| crystal | symmetry | case | method | remark | result |
|---|---|---|---|---|---|
| PbGe$_2$Si$_5$ | Pmm2 | - | PET-OMAD-S (machine-learned potential) | - | volume 22.7 Å³ per atom |
| Cd3Al2S5Se | R3 | - | SevenNet-l3i5 (machine-learned potential) | without LO-TO splitting | top optical phonon 424 cm⁻¹ |
| Pd$_5$Mn$_2$Sb | I4/mmm | - | PBEsol | not the ground state | volume 15.1 Å³ per atom |
| K$_3$MoO$_4$ | I$\bar{4}$3m | - | PBEsol+DMFT | - | largest lasting moment of a d shell in the paramagnet 0.798 μB; largest instantaneous moment of a d shell 1.626 μB |
| CdSn$_3$S$_4$ | R$\bar{3}$m | - | PET-OMAD-S (machine-learned potential) | - | bulk modulus 63 GPa |
| Pd$_8$InSn$_2$ | C2/m | - | r2SCAN | - | lowest optical phonon at the zone centre (negative if imaginary) 63.77 cm⁻¹ |
| LiNbRuGe | F$\bar{4}$3m | cell parameters taken from LiNbRuSi | GAM | - | bulk modulus 216 GPa |
| HgBe$_3$S$_3$Te | P3m1 | - | r2SCAN | - | calculated smallest direct gap 0.802 eV |
| VPd$_5$ | Cmmm | biaxial ε$_∥$ = -1.6%, (100) plane | r2SCAN | doubtful: the average over energy may be far from the value at the Fermi level itself, and can even change the other way | density of states within about 0.2 eV of the Fermi level 0.989 states/eV per atom |
| C5H5NTe3 | P-1 | at 3 GPa | PBE0-1/3 | doubtful | calculated band gap 1.82 eV |
| ScBN$_2$ | C2/m | +2% [100] uniaxial strain, lateral dimensions fixed | PET-OMat-S (machine-learned potential) | - | energy relative to the unstrained cell 4.867 meV/atom; uniaxial stress, positive in tension 8.107 GPa |
| FeCu$_2$Al$_4$ | R$\bar{3}$m | ordered R$\bar{3}$m structure with 50% unlike-atom pairs | PBEsol | - | energy relative to the R-3m order with 100% unlike pairs 61.86 meV/atom |
| Rh4Ir | R-3m | - | PBEsol | - | volume 13.6 Å³ per atom |
| Sn$_3$MoSe$_2$Te$_6$ | P3m1 | - | rev-vdW-DF2 | - | density of states within about 0.4 eV of the Fermi level 0.548 states/eV per atom |
| pyrite-type SiN$_2$ | - | biaxial ε$_∥$ = -1.2%, (001) plane | PET-OMAD-S+D3(BJ) (machine-learned potential) | - | energy relative to the unstrained cell 5.865 meV/atom; mean in-plane stress, positive in tension -11.02 GPa |
| MnRuRhGe | F$\bar{4}$3m | - | r2SCAN | - | volume 13.6 Å³ per atom |